ScY4Se7 (space group Cm), neutral Y vacancy defect (Vac_{Y}) (site 1 of 4), 36-atom supercell, elemental reference states; PBEsol; defect formation enthalpy ΔHf 3.80 eV
Zr2HfC2N (space group P3m1), neutral C vacancy defect (Vac_{C}) (next to 3 Hf and 3 Zr), 24-atom supercell, elemental reference states; PBEsol; defect formation enthalpy ΔHf 1.74 eV